Simulation summary

* Hf2Zr2Co2In5 (P2/m), neutral Co-on-In antisite (next to 1 Co, 4 Hf, 5 In and 2 Zr), 33-atom cell: HISS (remark: doubtful: the cells may be in different spin or electronic states, so their differences needn't come from the stated change) density of electronic states g(E) within roughly 0.4 eV on either side of the Fermi level 0.334 states/eV per atom